| Compound | Symmetry | System | Functional | Remark | Result |
|---|---|---|---|---|---|
| a-In–Ga–Zn–O with cation ratio In:Ga:Zn = 2:1:1 | - | O atom (bonded to 2 In and 1 Zn; 3.94 Å from the defect) at an O vacancy (charge +2; the missing O was bonded to 2 In and 1 Ga; nearest metals In at 2.0 Å, In at 2.3 Å, Ga at 2.5 Å, In at 3.1 Å and In at 3.4 Å) | HSE06 on r2SCAN geometries | such values missed their lab check; a learned potential made the glass; includes a lasting rearrangement of the glass | NQCC C_Q for ¹⁷O 4.43 MHz |
| rhombohedral LaAlO3 | R-3c | Ca on La's site next to N on O's site, in its lowest form at each charge | hybrid DFT (HSE06) | rough, as the host's stress is far from linear; the supercell may bias an open shell's anisotropy; depends on the cell's size; not checked against measurements | lowest principal value of the elastic dipole tensor for q = +3, EF = E_VBM (positive = expansive) 2.2 eV; middle principal elastic dipole moment at charge +3, Fermi level at VBM (sign convention: positive expands the crystal) 8.1 eV; highest elastic dipole principal value for the defect with charge +3, Fermi level at the top of the valence band (expansion positive) 26.7 eV |
| rock-salt lead sulphide | - | interstitial Cl | hybrid DFT (HSE06) | - | nearest-neighbour Cl–Pb distance, charge state -1 2.79 Å |
| GaP | F-43m | recoiling P atom, bonded to 4 Ga, 144-atom cell at 0 K, kicked about 3° off [-1-1-1], 3° from pointing at a bonded neighbour, on a line that passes 0.1 Å from the Ga atom 2.4 Å ahead | r2SCAN molecular dynamics | the pseudopotentials are a few % off in the closest collision | max. KE of any other atom (E_PKA = 13.1 eV) 7.8 eV; max. KE of any other atom (E_PKA = 14.3 eV) 8.7 eV |
| inward diffusion of P at the Mo/Si-terminated tetragonal MoSi₂(110) surface | - | 1.9 P atoms/nm², from the most stable surface site to the most stable site 2.15–4.3 Å below the surface | rev-vdW-DF2 + harmonic transition-state theory | not checked against measurements; a lower route may have been missed; the saddle leads to a state with a displaced host atom | log₁₀ k (T = 200 °C, k in s⁻¹) -59.7; log₁₀ k (T = 300 °C, k in s⁻¹) -47.2; log₁₀ k (T = 400 °C, k in s⁻¹) -38.4 |
| a-ZrO₂/a-SiO₂ stack | - | Zr atom (bonded to 7 O at 2.01 to 2.60 Å; 3.0 Å from the defect's centre; 0.8 Å into the amorphous ZrO2 from the interface) at an O vacancy (charge 0; 2.8 Å into the amorphous ZrO2 from the interface) in a stack | r2SCAN ΔSCF on HSE06 geometries | atoms' shifts narrowly missed their lab check; one small model of the interface; includes a wider rearrangement of the stack; atoms move off their sites | Zr 3d binding energy shift relative to the average inside the defect-free amorphous ZrO₂ -1.73 eV |
| reaction Ru(hfac)2(CO)2* → Ru(hfac)(CO)2* + hfac* on Ru(0001) | - | hfac: hexafluoroacetylacetonate | RPBE//rev-vdW-DF2 | the saddle is mainly another motion than the bond's breaking; the top lies below the separated reactants or products | TS energy vs. gas-phase reactant 1.00 eV |
| bare Ta(110) | - | ordered monolayer of the phosphonic acid C6H6F9O3P (R-PO(OH)2 → RPO3H* + ½ H2, R = 1H,1H,2H,2H-perfluorohexyl) | rev-vdW-DF2 | not checked against measurements; a small difference, which magnifies errors | differential reaction energy per molecule from 2.61 to 3.26 molecules/nm² (negative = favorable) -3.4 eV; differential reaction energy per molecule from 3.26 to 3.72 molecules/nm² (negative = favorable) -3.1 eV |
| elementary step Si₂H₆(ads) + Cl(ads) → SiH₃SiH₂(ads) + HCl(ads) on Si-terminated TaSi₂(101̄2) at a precoverage of 9.2 Cl nm⁻² | - | slab cell with a surface area of 1.53 nm² | harmonic transition-state theory on r2SCAN+rVV10//rev-vdW-DF2 | the same calculation in rev-vdW-DF2 missed its lab check on clean surfaces' barriers; the surface itself rearranges; the layer rearranges into a lower form than its reference; it may split as it lands; the layer rearranges into a higher form than its reference, and a lower one may exist; an adsorbed state may be short-lived; the layer has a lower arrangement that the search missed; the barrier may be too high, as the path starts above the reactants' lowest state; may include a further rebuilding of the surface; the layer is metastable | log10 of the forward rate constant in s⁻¹ at 200 °C, per site at unit coverages -19.8; log10 of the forward rate constant in s⁻¹ at 300 °C, per site at unit coverages -14.3; log10 of the forward rate constant in s⁻¹ at 400 °C, per site at unit coverages -10.5 |
| initially clean ZrN(100) with 1.2 nm⁻² N exchanged for O | - | removal of one surface atom as NO(g), 0.84 nm² slab cell | rev-vdW-DF2//r2SCAN+rVV10 | not checked against measurements; an upper bound | lowest removal energy found among the sites, with any ligands supplied by the surface 10.13 eV |
| diamond-cubic germanium | Fd3̄m, no. 227 | substitutional Y impurity, at the measured lattice, charge 0, spin 1/2, about C3v symmetry, nucleus: Ge with 3 Ge at 2.51 to 2.52 Å and 1 Y at 3.58 Å, with the most spin | r2SCAN on HSE06 geometries | this charge is never the stable one; probably depends on the cell's size; sensitive to the k-mesh; the isotropic part lacks core polarization | ⁷³Ge Fermi contact hyperfine interaction -193 MHz; b(⁷³Ge) (hyperfine tensor with A∥ = a + 2b) -6.30 MHz |
| Si₂N₂O (amorphous) | - | reaction Si-N + CH3OH → Si-OCH3 + H-N of one molecule with one Si-N bond, a single 1.69 Å bond taken as typical, Si under attack has 1 Si–O and 3 Si–N bonds, leaving N bridges 3 Si with angles of 90° and 156° to the attacked bond | r2SCAN+rVV10 | not checked against measurements; a learned potential made the glass; other bonds change too | encounter complex energy relative to the infinitely separated molecule and glass 1.48 eV |
| (0001) surface of β-Si₃N₄ bearing 6.0 NH₂ and 6.0 NH per square nanometer | - | band of the Si-N stretch of NH bonded to Hf and Si (one mode per cell) at the reacting site after the step N-Hf(NH2)(NEtMe)2* + NH3 → N-Hf(NH2)2(NEtMe)* + HNEtMe (earlier: Hf(NEtMe)4 binds at N-H and loses NEtMe as HNEtMe, then NH3 replaces the grafted group's NEtMe with NH2, releasing HNEtMe), 1.5 nm² per periodic cell | DFT-PBEsol | the product may have lower forms | d_avg of the bonds involved in the stretching mode 1.714 Å |
| amorphous In-Zn mixed oxide with a molar In-to-Zn ratio of 2:1 | - | O atom (of a hydroxyl; neighbours Zn at 2.02 Å (which has 4 O), Zn at 2.09 Å (4 O), In at 2.33 Å (6 O); H at 0.967 Å; 0.97 Å from the defect) at interstitial H (charge +1; as a hydroxyl; nearest metals Zn at 2.4 Å, Zn at 2.5 Å, Zn at 2.5 Å, In at 2.8 Å and Zn at 2.9 Å) | LAK with a full core hole on r2SCAN geometries | such values missed their lab check; a learned potential made the glass | O K-edge XANES onset shift (same atom, with defect minus without) 0.86 eV; defect-induced shift of the same atom's O K-edge absorption centroid 0.77 eV |
| zinc-blende gallium(III) arsenide | F4̄3m, no. 216 | defect pair of Si replacing As and Si replacing As, lowest-energy structure taken separately for each charge | DFT (r2SCAN) | - | defect relaxation volume for q = 0 -2.1 Å^3; min. slope of formation energy vs. (001) biaxial tensile strain across orientational variants of the defect, charge 0 -17 meV/%; largest (most positive or least negative) strain derivative of the formation energy among defect orientations, (001) biaxial tension, q = 0 68 meV/%; rate of change of the formation energy with uniaxial-stress tensile strain along [110], q = 0, lowest value over orientations -35 meV/%; rate of change of the formation energy with uniaxial-stress tensile strain along [110], q = 0, highest value over orientations 102 meV/% |
| amorphous Ga-Zn oxide (Ga:Zn = 5:1) | - | Ga atom (bonded to 5 O; 3.08 Å from the defect) at an O vacancy holding one H (charge +1; as H on metal; the missing O was bonded to 3 Ga; nearest metals Ga at 1.7 Å, Ga at 2.7 Å, Ga at 2.8 Å, Ga at 3.1 Å and Ga at 3.4 Å) | LAK on r2SCAN geometries | such values missed their lab check; a learned potential made the glass | gallium-71 quadrupolar coupling C_Q 16.3 MHz |